Simulation summary

At the vdW-DF-cx level, NbMoSe3Te [P3m1] shows a density of states at the Fermi level of 0.807 states/eV per atom.
According to DFT (PBEsol), a sheet of WMoTe4 has a density of states at the Fermi level of 0.189 states/eV per atom.
At the PW91 level, Si2CGe [R3m] shows a density of states at the Fermi level of 0.214 states/eV per atom and a mean Fermi velocity of 6.794 10⁵ m/s.
At the DFT (PBE) level, GeSb [Fm-3m] (remark: doubtful) shows a density of states at the Fermi level of 0.536 states/eV per atom.
At the DFT (PBEsol) level, Al4Ni2TaTi [Pmm2] (strained +2.25% in shear between [001] and [010]) shows a density of states at the Fermi level of 0.658 states/eV per atom, an energy relative to the unstrained cell of 0.580 meV/atom and a shear stress of 0.598 GPa.
At the DFT (PBE) level, MoTaGe2Si2 [Cm] shows a density of states at the Fermi level of 0.282 states/eV per atom.
According to DFT (PBE), Ga4Pt4YLa [P4mm] (-1% (001) biaxial strain) (remark: doubtful) has a density of states at the Fermi level of 0.615 states/eV per atom.
According to optB88-vdW, Heusler InNi2Mg (under biaxial strain of +1.5% in the (001) plane, other dimensions fixed) has a density of states at the Fermi level of 0.606 states/eV per atom, a mean Fermi velocity of 5.859 10⁵ m/s, an energy relative to the unstrained cell of 5.594 meV/atom and a mean in-plane stress, positive in tension of 3.798 GPa.
According to DFT-LDA, Al [Cmcm] has a density of states at the Fermi level of 0.398 states/eV per atom, a mean Fermi velocity of 12.41 10⁵ m/s and an energy relative to the fcc structure of 89.00 meV/atom.
According to r²SCAN+rVV10, WAg [Cmme] has a density of states at the Fermi level of 0.435 states/eV per atom and a mean Fermi velocity of 6.153 10⁵ m/s.
According to DFT (r2SCAN), WNbC2 [P-6m2] (remark: doubtful) has a density of states at the Fermi level of 0.369 states/eV per atom and a mean Fermi velocity of 7.016 10⁵ m/s.
At the LDA (VWN) level, RuPbO3 [Pm-3m] shows a density of states at the Fermi level of 0.704 states/eV per atom, a spin polarisation near the Fermi level of 2.15 % and a largest spin moment on one atom of 0.685 μB.
According to DFT (PBE), TaTi [Cmmm] has a density of states at the Fermi level of 1.865 states/eV per atom and a mean Fermi velocity of 3.411 10⁵ m/s.
According to DFT-LDA, α-Ta2C has a density of states at the Fermi level of 0.226 states/eV per atom and a mean Fermi velocity of 4.112 10⁵ m/s.
At the rev-vdW-DF2 level, CdGeS2 [I4/mcm] shows a density of states at the Fermi level of 0.364 states/eV per atom.
According to r²SCAN+D3(BJ)-ATM, La2TiGaO6 [P4/mmm] (at 10 GPa) (remark: doubtful) has a density of states at the Fermi level of 0.273 states/eV per atom and a spin polarisation near the Fermi level of 67.06 %.
At the LDA (VWN) level, Ni4SiGe3 [R3] shows a density of states at the Fermi level of 0.324 states/eV per atom.
At the DFT (PBEsol) level, NiSiN2 [P3m1] (+4.5% shear strain between [11-20] and [0001]) shows a density of states at the Fermi level of 0.607 states/eV per atom, a mean Fermi velocity of 2.527 10⁵ m/s, an energy relative to the unstrained cell of 3.799 meV/atom and a shear stress of 2.744 GPa.
At the DFT (r2SCAN) level, NiIrSi [F-43m] (at the lattice parameters of CoNiSi) shows a density of states at the Fermi level of 0.655 states/eV per atom and a mean Fermi velocity of 4.214 10⁵ m/s.
According to DFT (PBEsol), MoTaC2 [R-3m] (under biaxial strain of +3.6% in the (10-10) plane, other dimensions fixed) has a density of states at the Fermi level of 0.476 states/eV per atom, a mean Fermi velocity of 5.794 10⁵ m/s, an energy relative to the unstrained cell of 64.90 meV/atom and a mean in-plane stress, positive in tension of 25.04 GPa.
According to DFT (PBEsol), KTiZr2O6 [P4/mmm] has a density of states at the Fermi level of 0.220 states/eV per atom, a spin polarisation near the Fermi level of 100 % and a largest spin moment on one atom of 1.011 μB.
According to DFT (PBE), MoV2TaCN3 [P3m1] (under biaxial strain of +2.4% in the (0001) plane, other dimensions fixed) has a density of states at the Fermi level of 0.301 states/eV per atom and a mean in-plane stress, positive in tension of 15.42 GPa.
According to DFT (PBEsol), MoN [P63/mmc] (-2% (0001) biaxial strain) has a density of states at the Fermi level of 0.357 states/eV per atom, an energy relative to the unstrained cell of 20.27 meV/atom and a mean in-plane stress, positive in tension of -16.59 GPa.
At the DFT (PBEsol) level, RbYV2O6 [P4/mmm] shows a density of states at the Fermi level of 0.337 states/eV per atom, a spin polarisation near the Fermi level of 55.42 % and a largest spin moment on one atom of 0.852 μB.
According to r²SCAN+rVV10, VS2 [P-3m1] (+3.6% biaxial strain in the (0001) plane) has a density of states at the Fermi level of 1.155 states/eV per atom, a mean Fermi velocity of 2.266 10⁵ m/s, an energy relative to the unstrained cell of 25.41 meV/atom and a mean in-plane stress, positive in tension of 6.215 GPa.
According to DFT-LDA, VSiC2 [P-4m2] has a density of states at the Fermi level of 0.733 states/eV per atom, a mean Fermi velocity of 2.581 10⁵ m/s and a largest spin moment on one atom of 0.217 μB.
According to vdW-DF-cx, VRuO4 [Cmmm] (+2.4% uniaxial strain along [001], other dimensions held) has a density of states at the Fermi level of 0.695 states/eV per atom, an energy relative to the unstrained cell of 6.741 meV/atom and a uniaxial stress, positive in tension of 8.184 GPa.
According to DFT-LDA, Y6AlC2Pb [P4/mmm] has a density of states at the Fermi level of 0.315 states/eV per atom.
According to PBE+D3(BJ), ReTiS2Se2 [P-6m2] (P = 6 GPa) (remark: doubtful) has a density of states at the Fermi level of 0.701 states/eV per atom.
At the DFT-LDA level, Mn6IrPt [P-6m2] (+0.5% biaxial strain in the (0001) plane) shows a density of states at the Fermi level of 0.727 states/eV per atom.
At the AM05 level, Hf [Fm-3m] shows a density of states at the Fermi level of 1.411 states/eV per atom and a mean Fermi velocity of 4.821 10⁵ m/s.
According to DFT (PBE), CoPdZnIn [F-43m] (at 4 GPa) has a density of states at the Fermi level of 0.934 states/eV per atom, a mean Fermi velocity of 3.343 10⁵ m/s, a spin polarisation near the Fermi level of -55.57 % and a largest spin moment on one atom of 1.069 μB.